| Compound | Symmetry | Case | Theory | Result | experiment |
|---|---|---|---|---|---|
| ordered GaAs0.2Sb0.8 | Cm | (010) facet, 6.4 Å film | LDA | calculated energy gap 0.00 eV | bulk GaAs0.2Sb0.8 (alloy, F-43m): band gap = 0.68 eV (polycrystal, 300 K, optical) |
| ordered W0.75Mo0.25Si2 | Pmmm | substitutional Al impurity at the Si site (Al_Si) (next to 5 Si and 5 W), 1 in 16 | rev-vdW-DF2 | mean density of states in a window of roughly ±0.4 eV centred on EF 0.178 states/eV per atom | - |